Compound; Space group; Method; Remark; Result; expt.
orthorhombic InI(010) on cubic antiperovskite Ca3PN(100); -; r2SCAN+rVV10; -; "work of separation 0.958 J m-2; shortest interatomic distance across the interface 2.15 Å; dipole-induced potential shift at the interface 1.29 eV"; -
cubic In2O3(110) on top of cubic BeS(110); -; r2SCAN+rVV10 with HSE06 band edges; -; "valence band lineup (In2O3 measured from BeS) -2.17 eV; conduction band lineup (In2O3 measured from BeS) -3.65 eV"; -
CdIn3GeN5; P21, monoclinic; DFT (r2SCAN); -; "signed distance to the hull of all other phases (positive above) 19 meV atom⁻¹; cohesive energy per atom 3.69 eV/atom"; -
cubic BAs(111)A contacted by hexagonal Hf(0001), lattice match 3; -; r2SCAN+rVV10 with HSE06 band edges; this method failed a lab check: a barrier's change between two metals on one substrate; "n-type barrier height 0.856 eV; p-type barrier height 0.899 eV"; -
Ta-terminated TaN(0001) (tungsten carbide structure)/W(110) interface; -; r2SCAN+rVV10; -; "work of separation 6.88 J m-2; work of adhesion Wad (at most 2γ_metal) 6.88 J m-2; wetting angle 40.7 degrees; interfacial distance 2.38 Å"; -
Ge0.875Sn0.125/Si0.8125Ge0.1875 on Si0.375Ge0.625(001); -; HSE06+SOC; -; "conduction band lineup (Si0.8125Ge0.1875 measured from Ge0.875Sn0.125) -0.443 eV; valence band lineup (Ge0.875Sn0.125 measured from Si0.8125Ge0.1875) 0.889 eV; calculated band gap of Si0.8125Ge0.1875 0.766 eV"; -
rhombohedral Ga2O3(01-12) contacted by face-centered cubic Pt(111), lattice match 2; -; r2SCAN+rVV10 with HSE06 band edges; this method failed a lab check: a barrier's change between two metals on one substrate; "n-type barrier height 1.66 eV; p-type barrier height 2.97 eV"; Pt on Ga2O3 (β): Schottky barrier for electrons = 1.01 eV (3e+17 carriers per cm³, n-type, ideality factor 1.07, I-V)
ReO3-type ScF3(110) contacted by cubic Fe(110); -; r2SCAN+rVV10 with HSE06 band edges; this method failed a lab check: a barrier's change between two metals on one substrate; "n-type barrier height 2.32 eV; p-type barrier height 6.47 eV"; -
cubic GaAs(100) on top of tetragonal Ba2SnO4(001); -; r2SCAN+rVV10 with HSE06 band edges; -; "valence band lineup (GaAs measured from Ba2SnO4) 2.90 eV; conduction band lineup (GaAs measured from Ba2SnO4) -0.212 eV"; -
CdI2 on PtTeSe; -; r2SCAN+rVV10; -; "binding energy between the layers 11.5 meV/Å²; interlayer distance 3.63 Å; interface dipole (ID) -0.161 eV"; -
rhombohedral CuAlO2(01-12) contacted by cubic Fe(100); -; r2SCAN+rVV10 with HSE06 band edges; this method failed a lab check: a barrier's change between two metals on one substrate; "n-type barrier height 1.03 eV; p-type barrier height 2.47 eV"; -
monoclinic ZrO2(111) on top of stannite-type Ag2ZnSnS4(110); -; r2SCAN+rVV10 with HSE06 band edges; -; "valence band lineup (ZrO2 measured from Ag2ZnSnS4) -2.17 eV; conduction band lineup (ZrO2 measured from Ag2ZnSnS4) 1.71 eV"; -